Simulation summary

monoclinic hafnium oxide [P2_1/c], complex formed by interstitial copper and a substitutional silicon impurity at the hafnium site (Cu_{i}–Si_{Hf}), charge 0, spin 1/2, about C1 symmetry, nucleus: Hf with 7 O at 2.04 to 2.24 Å, 5.13 Å from the atom with the most spin by r2SCAN on HSE06 geometries (remark: hardly checked against measurements for such a metal; the isotropic part lacks core polarization) → isotropic ¹⁷⁷Hf hyperfine coupling a 6.53 MHz, axial ¹⁷⁷Hf hyperfine coupling b (A∥ = a + 2b) 0.54 MHz